Calculated properties

formula; symmetry; case; functional; work function Φ [eV]
B2RuV2 (111) surface; No. 65; -; r2SCAN meta-GGA; 4.88
ThRuSi2; P21/m; (111) surface; r2SCAN meta-GGA; 4.05
B2CaRh3 (10-10) surface; No. 191; -; r2SCAN meta-GGA; 2.86
BaNi2Zn9 (112) surface; No. 141; no spin; r2SCAN meta-GGA; 3.63
ErPtSi; Pnma; (301) surface; r2SCAN meta-GGA; 3.84
CoFe6 (11-20) surface; No. 166; -; r2SCAN meta-GGA; 4.92
HfMnSb2 (01-12) surface; No. 164; -; GGA-PBEsol; 4.43
In8Na (001) surface; No. 139; -; r2SCAN meta-GGA; 3.80